First-principles data

| formula | space group | method | result |
|---|---|---|---|
| MgZn4Se5 | I-4, tetragonal | r2SCAN | wavenumber of the lowest-lying optical phonon at the Brillouin zone centre (negative if imaginary) 76.26 cm⁻¹; average ε_∞ 5.881; n_avg (long-wavelength limit, mean over directions) 2.425; optical birefringence (extraordinary minus ordinary) -0.001 |
| Zn2Cl3Br | Pmm2, orthorhombic | HSE06+D3(BJ) | wavenumber of the lowest-lying optical phonon at the Brillouin zone centre (negative if imaginary) 35.98 cm⁻¹ |